formula & case & method & remark & result \\
\hline
m-zirconia & Y$_\text{Zr}$–La$_\text{Zr}$ center, charge -1, spin 1/2, about C1 symmetry, nucleus: O with 1 O at 2.14 Å, 3 Zr at 2.21 to 2.25 Å and 1 Y at 2.48 Å, 2.14 Å from the atom with the most spin & hybrid DFT (HSE06) & this charge is never the stable one & ¹⁷O A$_{iso}$ -68.4 MHz; anisotropic part b of the ¹⁷O hyperfine interaction (A∥ = a$_{iso}$ + 2b) -64.9 MHz; ¹⁷O quadrupole coupling constant -6.18 MHz; η 0.17; spin-up minus spin-down electron count in the atom's Voronoi cell 0.398 electrons; atomic s spin population ρ$_{s}$ (PAW sphere) 0.011 electrons \\
monoclinic hafnium oxide & Ag$_\text{Hf}$, charge +2, spin 1/2, about C1 symmetry, nucleus: O with 3 Hf at 2.15 to 2.21 Å, with the most spin & DD-PBE0 on HSE06 geometries & - & ¹⁷O A$_{iso}$ -45.6 MHz; anisotropic part b of the ¹⁷O hyperfine interaction (A∥ = a$_{iso}$ + 2b) -117 MHz; ¹⁷O quadrupole coupling constant -12.6 MHz; spin-up minus spin-down electron count in the atom's Voronoi cell 0.760 electrons \\